We ran PBEsol on NaScN2I2 [P4/mbm] and found that its near-Fermi-level density of states (DOS, window half-width ≈ 0.4 eV) is 0.371 states/eV per atom.
We ran PBEsol on MoRu4 [P-6m2] (+1% biaxial strain in the (0001) plane) and found that its calculated band gap Eg is 0.00 eV.
When ordered Ge₀.₅Si₀.₅O₂ [C2, No. 5] (+3% [001] uniaxial strain) is calculated with CHGNet 0.3.0 (machine-learned potential), the strain energy is 0.159 meV per atom and the uniaxial stress σ (positive in tension) is 0.237 GPa.
We ran PBE on ordered Sn₀.₇₅Si₀.₂₅O₂ [C2/m, No. 12] (in the unit cell of Sn₃GeO₈) and found that its mean distance to the closest neighbouring atom is 1.947 angstrom and its mean distance between the silicon site and the 6 closest atoms is 1.877 angstrom.
When NaFeMnO₄ [Imma, No. 74] (-1.5% [001] uniaxial strain) is calculated with PBE, the atomic volume is 11.3 A^3/atom.
Experiment gives SiO2 (amorphous) an electron mass of 0.5 m_e (film, tunnelling effective mass, thermally grown thin oxide, Fowler-Nordheim tunnelling). We ran revPBE on orthorhombic tridymite (SiO2) [C2221] (+4.5% uniaxial strain along [010]) and found that its conduction-band effective mass is 0.56 m_0.
We ran SevenNet-0 (machine-learned potential) on Pd8Ta3Si [P-6m2] and found that its atomic volume is 15.7 A^3/atom.
We ran PBEsol on Si₄CGe₃ [Amm2, No. 38] and found that its near-Fermi-level density of states (DOS, window half-width ≈ 0.2 eV) is 0.130 states/eV per atom.